DFT results

DFT-r2SCAN predicts that Mo diffusion along the (21-31) twin boundary in hcp Ru (remark: this method missed its lab check) has a relative energy of substitutional Mo, referenced to the most stable Mo state there of 0.00 eV, a relative energy of the substitutional Mo–vacancy pair on Ru sites, referenced to the most stable Mo state there of 1.35 eV and a ΔE_int for Mo (interstitial or interstitialcy, relative to the most stable Mo state there) of 1.72 eV.